| Formula | Symmetry | Case | Functional | Remark | Top optical phonon [cm⁻¹] |
|---|---|---|---|---|---|
| Ba₃SrNb₂O₉ | P-3m1 | - | SG4 | without LO-TO splitting | 821 |
| Y2Sc2Se3S | Pm | -3% biaxial strain in the (001) plane, other dimensions held | r2SCAN meta-GGA | without LO-TO splitting | 352 |
| AgF₂ | P2₁/c | - | HSE06 hybrid DFT | without LO-TO splitting | 475 |
| MgCd₃S₄ | R3m | - | r2SCAN meta-GGA | without LO-TO splitting | 367 |